Calculations on Sn on the Sb site in potassium calcium cadmium antimonide K<sub>2</sub>CaCdSb<sub>2</sub> [P-4m2] (1 of 8 replaced) with AM05 yield a computed ε(lowest unoccupied) − ε(highest occupied) of 0.000 eV.
Calculations on Hg on the Cd site (site 1 of 2) in cadmium zinc telluride Cd<sub>3</sub>ZnTe<sub>4</sub> [I-42m] (1 of 12 replaced) with mBJ yield a computed largest spacing between adjacent energy levels near the Fermi level of 1.638 eV and a computed ε(lowest unoccupied) − ε(highest occupied) of 1.638 eV.
Calculations on Zr substituting for Hf (site 4 of 4) in Hf7C3 [R-3m] (1 in 28) with r2SCAN+SOC yield a density of states within about 0.4 eV of the Fermi energy of 0.549 states/eV per atom.
Calculations on a neutral Zn-on-Au antisite in Au4Zn3In [P4/mmm] (32-atom cell) with HSE06 yield a density of states within about 0.4 eV of the Fermi energy of 0.201 states/eV per atom.
Calculations on a neutral vacant S site (site 1 of 3) in a sheet of Pt<sub>2</sub>S<sub>3</sub>Se (36-atom supercell) with r²SCAN (remark: doubtful) yield an ionization potential (IP) of 5.8 eV.
Calculations on a (100) slab of YRhAu<sub>2</sub> intermetallic [I-4m2] (d<sub>slab</sub> = 8.3 Å) with HSE06 (remark: doubtful: it includes the strain energy of another functional's geometry) yield a surface energy γ of 1.3 J/m².
Calculations on a sheet of TaSe2 [P-6m2] (4 layers) with r2SCAN+D3(BJ) yield an energy of cleavage of 0.5 J/m².
With r2SCAN+SOC, we obtain for the (100) surface of HgZnTe2 [Pna21] (11.5 Å film) (remark: doubtful: it includes the strain energy of another functional's geometry) a surface energy γ of 0.2 J/m².
Calculations on a (101) film of Ta2Al (about 10 Å thick, with Co for the outermost Al) with v2-sregTM yield a work function of 4.3 eV.
Calculations on a neutral S vacancy (4-fold site) in In5S8 [I-4m2] (26-atom cell, S-rich) with r2SCAN+D3(BJ)-ATM+SOC (remark: doubtful: it includes the strain energy of another functional's geometry) yield an E<sub>f</sub> of -0.7 eV.
Calculations on Sb on the Ti site (site 2 of 2) in D024 Pd<sub>3</sub>Ti (1 of 12 replaced) with r²SCAN yield a density of states within about 0.4 eV of the Fermi energy of 0.413 states/eV per atom.
With HISS, we obtain for a neutral F interstitial in BaTi2AlO6 [Cm] (30-atom cell) a computed ε(lowest unoccupied) − ε(highest occupied) of 2.677 eV, a total magnetic moment per cell of 2 Bohr magnetons and a maximum local spin moment of 0.786 Bohr magnetons.
Calculations on a (100) film of Fe2Pd8Ag (about 13 Å thick (on the ordered crystal's own axes), with Ni for the outermost Fe) with HSE06 yield a computed energy gap of 0.0 eV.
Calculations on GeHf<sub>2</sub>O<sub>8</sub>Ti [Pmmm] with CAM-B3LYP yield a computed largest spacing between adjacent energy levels near the Fermi level of 6.690 eV and a computed ε(lowest unoccupied) − ε(highest occupied) of 6.690 eV.
Calculations on Ba on the La site (8-fold site) in lanthanum copper oxide La<sub>4</sub>CuO<sub>7</sub> [C2/m] (1 of 12 replaced) with PBEsol yield a substitutional energy of 3.3 eV.
Calculations on Bi on the Ga site in wurtzite AsGa [P6<sub>3</sub>mc] (1 of 18 replaced) with r2SCAN+rVV10 (remark: doubtful: it includes the strain energy of another functional's geometry) yield a substitutional energy of 2.4 eV.
With r²SCAN, we obtain for Cd on the Ga site in Al<sub>4</sub>As<sub>3</sub>GaP<sub>2</sub> [R3m] (1 of 4 replaced) an a of 3.958 Å, a lattice constant c of 48.85 Å, a doped-site bond distance d<sub>avg</sub>, averaged over the 4 nearest neighbours of 2.570 Å and a change in average atomic volume of 0.946 %.
Calculations on a (001) slab of CeRuSn intermetallic [C2/m] (d<sub>slab</sub> = 19.2 Å) with HSE06 yield a work function of 4.1 eV.
Calculations on a (11-20) slab of lithium niobium oxide LiNbO<sub>2</sub> [R3m] (d<sub>slab</sub> = 10.1 Å) with TASK yield a CBM depth below vacuum of 1.6 eV.
With MACE-MPA-0 (machine-learned potential), we obtain for the yttrium scandium tin oxide Y<sub>2</sub>Sc<sub>4</sub>Sn<sub>3</sub>O<sub>2</sub> [I4/mmm] a ΔH<sub>f</sub> of -1.6 eV/atom.
With PET-OMat-S (machine-learned potential), we obtain for Mg substituting for Sc (12-fold site) in Sc5Pd4Si6 [C2/m] (1 in 10) a substitutional energy of 1.5 eV.
Calculations on Si on the In site in B2 InRh (x_Si = 6.25%) with HSE06 yield a density of states within about 0.4 eV of the Fermi energy of 0.437 states/eV per atom.
Calculations on the neutral B self-interstitial in magnesium rhodium boride MgRh<sub>3</sub>B [Pm-3m] (35-atom supercell) with r²SCAN yield a density of states within about 0.4 eV of the Fermi energy of 0.640 states/eV per atom.
With optPBE-vdW, we obtain for a neutral vacant Ag site (next to 6 Ag, 1 Al and 7 Mg) in Mg<sub>3</sub>Ag<sub>4</sub>Al intermetallic [R-3m] (32-atom supercell) a density of states within about 0.4 eV of the Fermi energy of 0.283 states/eV per atom.
Calculations on a (101) slab of NbPt<sub>3</sub>Al<sub>2</sub> intermetallic [P4/mmm] (d<sub>slab</sub> = 10.9 Å) with PBEsol yield a surface energy γ of 2.1 J/m².
With r2SCAN+rVV10, we obtain for B substituting for Sn (site 1 of 2) in SnS2 [R-3m] (1 in 12) a total magnetic moment per cell of 1 Bohr magnetons and a maximum local spin moment of 0.381 Bohr magnetons.
With optB88-vdW, we obtain for the (110) surface of Co3Pt4Cu [P4/mmm] (3.8 Å film) (remark: doubtful: it includes the strain energy of another functional's geometry) a surface energy γ of 2.4 J/m².
Calculations on the (110) surface of MnAuAg [I4mm] (4.7 Å film) with LDA (remark: doubtful: it includes the strain energy of another functional's geometry) yield a surface energy γ of 1.7 J/m².
Calculations on N on the O site (site 1 of 3) in K<sub>2</sub>O<sub>5</sub>S<sub>2</sub> [P2<sub>1</sub>/m] (1 of 20 replaced) with SevenNet-l3i5 (machine-learned potential) yield a substitutional energy of 3.9 eV.
With HSE06, we obtain for C on the P site (4-fold site) in rubidium zinc phosphide RbZn<sub>4</sub>P<sub>3</sub> [R-3m] (1 of 12 replaced) (remark: doubtful) a total magnetic moment per cell of 0.000 Bohr magnetons and a maximum local spin moment of 0.000 Bohr magnetons.
With MS1, we obtain for Ir on the Pt site in PtAl<sub>5</sub> intermetallic [I4/mcm] (1 of 4 replaced) a substitutional energy of 0.1 eV.
With PBEsol, we obtain for a neutral O vacancy (site 3 of 4) in KB2TaO6 [Pmn21] (40-atom cell, from the pure elements) an E<sub>f</sub> of 5.8 eV.